formula  symmetry  case  method  remark  result
CuPt7Ge2  Cm, No. 8  -  HSE  -  energy of formation -0.3 eV/atom
PdCu4Sb  F-43m, No. 216  at 8 GPa  HSE  -  computed band gap 0.0 eV
Cs3LaIn2S6  Cm  -  PET-OMat-S (machine-learned potential)  without LO-TO splitting  top optical phonon 259 cm-1
CsPSSe2  Immm  -  PBEsol+D3(BJ)  doubtful: it relaxed to a cell whose proportions differ from the given one's by over 8%  hole mass (harmonic mean over directions) 0.557 m_e
TiCr2Mn  F-43m  -  AM05  -  computed band gap 0.0 eV
La3TlZn2  P-3m1  -  GGA-PBEsol  -  energy of formation -0.3 eV/atom
Al4BiAsSb2  R3m  -  rev-vdW-DF2  -  energy of formation -0.2 eV/atom
Sc2RhSn  P4/mmm, No. 123  -  GGA-PBEsol  -  resistivity times mean free path, ρλ (mean over directions) 15.93 10⁻¹⁶ Ω m²; resistivity times mean free path, ρλ (in the basal plane) 16.51 10⁻¹⁶ Ω m²; resistivity times mean free path, ρλ (along c) 14.88 10⁻¹⁶ Ω m²; Poisson's ratio (Hill average) 0.352; longitudinal speed of sound in a polycrystal 4.600 km/s; transverse speed of sound in a polycrystal 2.200 km/s